Computed values

TiO₂ (rutile) ((001) film at +0.5% biaxial strain, space group I212121) was studied in DFT-PBEsol (remark: not checked against measurements; its symmetry isn't settled), where its strain energy E_strain relative to the zero-stress cell equals 1.7 meV per formula unit and its average in-plane stress (tensile positive) equals 1.6 GPa.